Calculated properties

According to PET-MAD-S 1.6 (machine-learned potential), tetragonal C1 Ge2 Pb5 (space group I-42m, No. 121) has an elastic stiffness constant C44 of 24.59 GPa, a largest normal-mode wavenumber at the simulation cell's Brillouin-zone center of 461.4 cm⁻¹, an isotropic Poisson ratio (VRH) of 0.316, a polycrystalline longitudinal sound velocity of 3.040 km/s, a transverse sound velocity v_t of the polycrystalline aggregate of 1.576 km/s and a Debye characteristic temperature from elastic data of 168.7 K.

At the GGA-PBEsol level, Rb3CdH5 (space group I4/mcm) shows an ε_s of 8.8.